r2SCAN meta-GGA run on Hf₄C₃S (space group R-3m, No. 166), neutral interstitial H atom, calculated in a cell of 32 atoms finished: N(E) within ~0.4 eV of EF = 0.235 states/eV per atom
r²SCAN+rVV10 run on FeSi-type ruthenium monosilicide (space group P2₁3, No. 198), vanadium at the Ru position, on 1 of 16 sublattice sites finished: calculated energy separation between the highest filled and lowest empty states = 0.105 eV
N12 run on Rb3KCu2P2 (space group Pm), neutral P vacancy (8-fold site), 32-atom cell, from the pure elements (remark: doubtful: it includes the strain energy of another functional's geometry) finished: defect formation energy = 3.4 eV
r2SCAN meta-GGA run on MgSc₆SnN₈ (space group P-42m, No. 111), neutral N vacancy (next to 1 Mg and 3 Sc), calculated in a cell of 32 atoms finished: calculated width of the largest electronic gap close to EF = 0.820 eV, calculated energy separation between the highest filled and lowest empty states = 0.174 eV
DFT (PBEsol) run on Ca2Al3 (space group Fdd2) finished: Debye temperature (elastic) = 411.8 K
r2SCAN meta-GGA run on Mg₄RhNi(110) slab (space group P4/mmm, No. 123), 11.0 Å thick film finished: electron work function = 4.0 eV
WC run on lithium metatantalate (LiTaO₃) (space group Cmcm, No. 63), Sn at the Ta position, on 1 of 6 sublattice sites (remark: doubtful: it includes the strain energy of another functional's geometry) finished: ΔE_sub = 6.9 eV
HSEsol run on BaTi₄O₆ (space group P4/mmm, No. 123) finished: N(E) within ~0.4 eV of EF = 0.312 states/eV per atom
DFT-LDA run on Cs3Rb2AuBiSb (space group R3m) finished: me* = 0.16 mₑ
r²SCAN+D3(BJ)-ATM run on Sc₂InN(001) slab (space group Cmcm, No. 63), 6.7 Å thick film finished: surface energy = 1.2 J m-2
optB88-vdW run on Tl₅Se₂I (space group I4/mcm, No. 140), neutral Se vacancy, 32-atom cell, μi = μi(pure element) (remark: doubtful: it includes the strain energy of another functional's geometry) finished: defect formation energy = 2.3 eV
DFT-LDA run on Bi₂S₂Se, neutral antisite Bi on the S sublattice in a sheet, calculated in a cell of 35 atoms (remark: doubtful) finished: electron work function = 6.1 eV
HSEsol run on In₂Ga₂As₃Sb(010) slab (space group Cm, No. 8), 4.2 Å thick film finished: calculated lowest direct bandgap = 2.216 eV
DFT (PBEsol) run on CdZnTe₂ (space group C2, No. 5), Sb at the Te position (next to 2 Cd and 2 Zn), 5.56% Sb doping finished: calculated width of the largest electronic gap close to EF = 0.649 eV, calculated energy separation between the highest filled and lowest empty states = 0.000 eV
HSEsol run on FeRh₅Ga₄(110) slab (space group P4/mmm, No. 123), 8.4 Å thick film finished: N(E) within ~0.2 eV of EF = 0.320 states/eV per atom, spin polarization around the Fermi energy = -5.27 %, largest atomic spin magnetic moment = 3.713 μB
HSE12 run on zinc-blende gallium(III) phosphide, Se at the Ga position, 3.7% Se doping (remark: doubtful) finished: total spin moment per cell = 1 μB
v2-sregTM run on InSn₃(100) slab (space group I4/mmm, No. 139), 7.0 Å thick film (remark: doubtful) finished: N(E) within ~0.2 eV of EF = 0.661 states/eV per atom
r2SCAN meta-GGA run on Y₆GaSn₂(10-10) slab (space group P-62m, No. 189), 21.3 Å thick film finished: N(E) within ~0.2 eV of EF = 1.290 states/eV per atom
r2SCAN meta-GGA run on CaLa₂Ru(100) slab (space group C2/m, No. 12), 18.8 Å thick film finished: mean nearest-neighbor separation = 2.885 angstrom, height difference between the highest and lowest nuclei in the film = 16.97 angstrom, shortest nearest-neighbor distance = 2.627 angstrom
r2SCAN meta-GGA run on CaPtGeSi2 (space group I4mm), (100) surface, 6.4 Å film finished: electron work function = 4.2 eV
r²SCAN+D3(BJ) run on ScAl2Si (space group I-4m2), (100) surface, 7.7 Å film finished: calculated band-gap energy = 0.0 eV
r2SCAN meta-GGA run on Pt₆SiGe (space group I-42m, No. 121) finished: calculated band-gap energy = 0.0 eV
r²SCAN+SOC run on Ba₂Au₃ (space group R-3m, No. 166) finished: ΔHf = -0.8 eV per atom
SCAN+rVV10 run on Ag (space group Fm-3m), Re substituting for Ag, 1 in 27 (remark: doubtful) finished: N(E) within ~0.4 eV of EF = 0.323 states/eV per atom, total spin moment per cell = 2.351 μB, largest atomic spin magnetic moment = 1.946 μB